We ran DD-r2SCAN on As on Si's site next to Zr on Si's site in alpha-quartz SiO2 in P3221 (net spin 0 μB at charge +1 and 1 μB at charge 0) (remark: one charge is never the lowest (negative U)) and found that its (0/+1) donor level above the valence band is 6.14 eV and its (0/+1) donor level below the conduction band is 4.44 eV.